Simulation summary

RPBE predicts that Pb substituting for Cu at the Σ5 (210)[001] symmetric tilt grain boundary in fcc Cu (one Pb atom per 0.14 nm² of boundary, pulled along its normal at 0 K with the lateral lattice held, 30-site bicrystal 3.6 Å across at its narrowest with boundaries 12 Å apart) (remark: not checked against measurements) has a change in ideal tensile strength relative to the clean grain boundary of -53.8 %.